DFT results

According to optB86b-vdW, BrCsF [P4/mmm] has an average volume per atom of 29.2 A^3/atom.

At the r2SCAN level, CCr₃Ge [Cmcm] (NM calculation) shows a bulk modulus B0 of 225 GPa.

According to r2SCAN+rVV10, averaged at 300 K, alpha-Cs3Sb2Cl9 [P-3m1] has an avg. mh* of 0.91 m₀.

At the r2SCAN level, AsAuSi [Pca2₁] shows a calculated minimum direct band gap of 0.75 eV.